First-principles data

Within r2SCAN+rVV10, the band of the O-H stretch of OH bonded to Hf and Si (one mode per cell) at the reacting site before the step Hf-O-H* + GaMe3 → Hf-O-GaMe2* + CH4 (earlier: HfCl4 binds at O-H and loses Cl as HCl, then H2O replaces the grafted group's Cl with OH, releasing HCl (three times)) on SiO2(101) (α-cristobalite, 4.9 single silanols/nm²) (computational cell 1.6 nm² in area) (remark: not checked against measurements) is found to have an IIR per cell (E ⊥ surface) of 14 km/mol.